K2PdSe10 (Pbam) / PBE+D3 / a-axis lattice constant 8.183 angstrom / cell parameter along the b axis 16.247 angstrom / lattice parameter c 10.988 angstrom